Calculations on GdNiBi (F-43m) with r2SCAN+SOC yield a MCA constant of -0.77 MJ/m³ and an E_MAE of -0.33 meV per magnetic atom. Calculations on lanthanum ruthenium iridium boride (La2Ru4IrB4) (Fmmm) with r2SCAN meta-GGA yield a modulus of the iridium nuclear quadrupole coupling e²Qq/h of 415 MHz, a highest nuclear quadrupole resonance frequency of iridium of 236 MHz and a ηQ(B) of 0.28. With r2SCAN+rVV10, we obtain for CdIn4As4S (R3m) an rms thermal displacement of Cd atoms parallel to c at 298 K of 0.123 Å, a root-mean-square displacement of cadmium perpendicular to the c axis at 298 K of 0.138 Å, an rms thermal displacement of In atoms parallel to c at 298 K of 0.120 Å, a root-mean-square displacement of indium perpendicular to the c axis at 298 K of 0.118 Å, an rms thermal displacement of As atoms parallel to c at 298 K of 0.112 Å and a root-mean-square displacement of arsenic perpendicular to the c axis at 298 K of 0.112 Å. With r2SCAN meta-GGA, we obtain for 197Au Mössbauer spectroscopy of Ag2AuIn intermetallic (I-4m2) a quadrupole splitting ΔEQ of Au of 0.19 mm/s, a principal EFG component Vzz at the Au site of 1.79 ×10²¹ V/m² and a ηQ(Au) of 0.00. With r2SCAN+SOC, we obtain for Ca2ZrNi9 intermetallic (R-3m) a Zr orbital moment for magnetization along the c axis of -0.006 Bohr magnetons and a μ_orb of Zr (spins ∥ a) of -0.007 Bohr magnetons. With r2SCAN shifted to the HSE06 gap, we obtain for Ca6ON2F3 (C2/m) a computed onset energy in excess of the band gap Eg of 0.28 eV, an optical absorption edge at 10 μm⁻¹ (direct transitions only) of 1.62 eV, an absorption coefficient at 589 nm from direct transitions of 4.9 per μm and an ideal PCE at 0.5 μm absorber thickness (direct transitions only) of 24.0 %. With r2SCAN meta-GGA, we obtain for 197Au Mössbauer spectroscopy of lanthanum nickel gold germanide (LaNiAuGe2) (I-4m2) a quadrupole splitting ΔEQ of Au of -0.13 mm/s, a principal EFG component Vzz at the Au site of -1.20 ×10²¹ V/m² and a ηQ(Au) of 0.00. With r2SCAN meta-GGA, we obtain for TaNiRuIr intermetallic (Pmmm) a ηQ(Ru) of 0.32. With r2SCAN meta-GGA, we obtain for niobium ruthenium phosphide (NbRu2P12) (C2/c) a stiffness coefficient c15 of 20.3 GPa and a stiffness coefficient c35 of -4.4 GPa. Calculations on 197Au Mössbauer spectroscopy of VAuGa intermetallic (P21/m) with r2SCAN meta-GGA yield a quadrupole splitting ΔEQ of Au of -2.02 mm/s, a principal EFG component Vzz at the Au site of -18.8 ×10²¹ V/m² and a ηQ(Au) of 0.31. With r2SCAN+rVV10 with HSE06 band edges, we obtain for P-3m1 TiSe2(0001) on Fm-3m PbF2(111) (remark: this method failed a lab check: a barrier's change between two metals on one substrate) an electron injection barrier of 3.47 eV. With r2SCAN+SOC, we obtain for GeAsTe3 (P-31m) (remark: The undoped crystal's own electrons and holes change the coefficient by 10 μV/K or more up to 10¹⁹ per cm³ at 600 K and up to 10²⁰ at 900 K, and the second set's often at heavier doping and lower temperature too. Those values, of which some even have their sign reversed, hang on the gap, and on giving electrons and holes the same relaxation time. r2SCAN usually makes a gap too narrow. HSE06 gives these bands a gap of 0.53 eV) a Seebeck tensor component Scc at 300 K without doping of -111 uV/K. Calculations on Cu2ZnSnSe3S (P1) with r2SCAN meta-GGA yield a square root of the per-axis mean-square displacement (MSD) of Cu at 0 K of 0.054 Å, a square root of the per-axis mean-square displacement (MSD) of Zn at 0 K of 0.049 Å, a square root of the per-axis mean-square displacement (MSD) of Sn at 0 K of 0.039 Å, a square root of the per-axis mean-square displacement (MSD) of Se at 0 K of 0.043 Å and a square root of the per-axis mean-square displacement (MSD) of S at 0 K of 0.051 Å. Calculations on MoIBr3 (C2/m) with r2SCAN meta-GGA yield a Curie temperature of 185 K, a T_MFA of 242 K, a Weiss constant θ of 242 K, a spin-wave bandwidth of 100 meV, a spin-wave stiffness constant D of 360 meV Å² and an exchange stiffness constant of 1.9 pJ/m. Calculations on Sc4MnRh5 intermetallic (P4/mmm) with r2SCAN+SOC yield a MCA constant of -0.24 MJ/m³ and an E_MAE of -0.24 meV per magnetic atom. With r2SCAN+rVV10 and r2SCAN, we obtain for zinc indium gallium selenide (ZnInGaSe4) (I-4) a polaronic hole mass of 0.71 m_e.